reaction N2H4* → 2 NH2* on Ru(0001) precovered with 1.3 hfac per nm², 1.59 nm² cell, hfac: hexafluoroacetylacetonate / r2SCAN+rVV10//rev-vdW-DF2 (remark: not checked against measurements) / reaction energy (each species adsorbed separately): -1.11 eV
gaseous S(OiPr)2, name: diisopropoxosulfur / G0W0@ωB97X-D3(BJ)//ωB97X-D3(BJ) / binding energy of occupied level 1 (counted from the highest, with levels of like energy grouped): 8.5 eV / binding energy of occupied level 2 (counted from the highest, with levels of like energy grouped): 10.7 eV / binding energy of occupied level 3 (counted from the highest, with levels of like energy grouped): 10.8 eV / binding energy of occupied level 4 (counted from the highest, with levels of like energy grouped): 12.1 eV / binding energy of occupied level 5 (counted from the highest, with levels of like energy grouped): 12.1 eV / binding energy of occupied level 6 (counted from the highest, with levels of like energy grouped): 12.9 eV
Li+Hf co-substituted GaN in the zinc blende structure (cation site fractions: Li 4.17%, Hf 8.33%), stress-free, Ga42Hf4Li2N48 SQS supercell, one configuration / HSE06 on r2SCAN+rVV10 geometries (remark: this method missed its lab check) / calculated band gap (counting any defect levels): 2.46 eV
In in place of one Ti atom 3.8 Å below the Si/Ti-terminated Ti5Si3(0001) surface / RPBE on rescaled rev-vdW-DF2 geometries (remark: the same calculation in rev-vdW-DF2 missed its lab check on pure metals) / substitution energy (In taken from gaseous InH3 minus 3/2 H2, Ti returned to solid Ti): 0.92 eV
gaseous BaF, name: barium monofluoride / binary-encounter-Bethe (BEB) theory on G0W0 levels//ωB97X-D3(BJ) (remark: not checked against measurements; too low, as an outer core shell is left out) / electron energy at the peak of the ionization cross section: 34 eV
LiRh3 (Imm2) / RPBE + Boltzmann transport (remark: the same calculation in r2SCAN missed its lab check) / phonon-limited resistivity at 373 K (along a): 11.3 μΩ cm / phonon-limited resistivity at 373 K (along b): 27.5 μΩ cm / phonon-limited resistivity at 373 K (along c): 17.9 μΩ cm / phonon-limited resistivity at 373 K (averaged over directions): 16.6 μΩ cm
diffusion of the pair of substitutional Ti and a vacancy on Si sites along the (112)[1-10] symmetric tilt grain boundary in C11b WSi2 / r2SCAN (remark: not checked against measurements) / migration barrier (along [11-1]): 4.43 eV
monoclinic ZrO2 (P21/c), Hf on Zr's site next to interstitial O, charge -2, atom: Zr with 8 O at 2.07 to 2.40 Å, 2.1 Å from the defect / r2SCAN ΔSCF (remark: such values missed their lab check, which had only other elements) / core-level Zr 3d binding-energy shift (relative to the perfect crystal): -0.59 eV / initial-state part of the Zr 3d shift (relative to the perfect crystal): -0.50 eV / final-state (screening) part of the Zr 3d shift (relative to the perfect crystal): -0.09 eV